- α-cristobalite SiO2(101) with 4.9 single silanols per nm², gain peak (mostly the O-H stretch of hydrogen-bonded OH bonded to Si) in the infrared difference spectrum (after less before, reacting groups only, field normal to the surface, 20 cm-1 line width) of the step O-SiMe3* + AlCl3 → O-AlCl2* + SiMe3Cl (earlier: SiMe3(NMe2) binds at O-H and loses NMe2 as HNMe2), 1.6 nm² cell: r2SCAN+rVV10 (remark: such values missed their lab check in r2SCAN+rVV10; the product may have lower forms) harmonic wavenumber 3609 cm-1